Calculations on Ga replacing Mn (Ga$_\text{Mn}$) in CsLiMnTe$_{2}$ (space group I$\bar{4}$m2) (1 out of 5) with r²SCAN+rVV10 (remark: not the ground state) yield a substitution energy E$_{sub}$ of 1.06 eV.

Calculations on Fe replacing Ir (Fe$_\text{Ir}$) (site 2 of 2) in VCrIr$_{6}$ (space group P$\bar{6}$m2) (1 out of 18) with DFT-PBEsol yield a substitution energy E$_{sub}$ of 0.30 eV.

With DFT-r2SCAN, we obtain for Ag substituting for Cu (site 2 of 3) in TiCuAl (space group Amm2) (1 in 12) a substitution energy E$_{sub}$ of 0.76 eV.

With DFT-PBEsol, we obtain for Ag substituting for Ir in TiIrAu (space group C2/m) (1 in 12) a substitution energy E$_{sub}$ of 0.99 eV.

With SevenNet-0 (machine-learned potential), we obtain for Li replacing Au (Li$_\text{Au}$) (12-fold site) in Au$_{4}$AgCu$_{2}$ (space group Pbam) (1 out of 16) a substitution energy E$_{sub}$ of -0.97 eV.

Calculations on Nb replacing vanadium (Nb$_\text{V}$) in ScVO$_{4}$ (space group Cmcm) (1 out of 6) with AM05 (remark: doubtful: it includes the strain energy of another functional's geometry) yield a substitution energy E$_{sub}$ of -0.57 eV.

With DFT-PBEsol, we obtain for W replacing Cr (W$_\text{Cr}$) (12-fold site) in Cr$_{23}$C$_{6}$ (space group Fm$\bar{3}$m) (1 out of 23) a substitution energy E$_{sub}$ of 1.01 eV.

Calculations on Sn replacing In (Sn$_\text{In}$) in In$_{2}$Bi$_{2}$Te$_{5}$ (space group P$\bar{3}$m1) (1 out of 8) with rVV10 yield a substitution energy E$_{sub}$ of -0.13 eV.

With r²SCAN+SOC, we obtain for Al replacing Ga (Al$_\text{Ga}$) in Zr$_{4}$GaSb (space group P4/mcc) (1 out of 4) (remark: doubtful: it includes the strain energy of another functional's geometry) a substitution energy E$_{sub}$ of 0.48 eV.

Calculations on Li replacing Al (Li$_\text{Al}$) in Ti$_{2}$AlN (space group P6$_{3}$/mmc) (1 out of 8) with DFT-PBEsol yield a substitution energy E$_{sub}$ of 1.65 eV.

With DFT-r2SCAN, we obtain for Ti substituting for Hf in Hf2CoNi (space group P4/mmm) (1 in 16) a substitution energy E$_{sub}$ of 0.12 eV.

Calculations on Cd replacing Nb (Cd$_\text{Nb}$) in rhombohedral KNbO$_{3}$ (1 out of 7) with DFT-HSE06 (remark: doubtful: it includes the strain energy of another functional's geometry) yield a substitution energy E$_{sub}$ of 12.59 eV.